an As dangling bond (back-bonded to two Ga and one Al) near the Al2O3/As-terminated GaAs(001) interface (1.0 Å into the GaAs from interface 2, the lower As-terminated (001) face of GaAs against Al2O3, total charge +1, reaction: among the atoms of As-H, a step that breaks As-H and forms As-H and As-As) was studied in HISS + transition-state theory with a kT/h prefactor (remark: one path at one site in one model; a more direct path may be much lower; the atom ends bonded to another, not bare; not checked against measurements), where its log10 of the backward rate constant in s⁻¹, including ZPE correction, at 125 °C equals -7.0 and its log10 of the backward rate constant in s⁻¹, including ZPE correction, at 400 °C equals 1.4.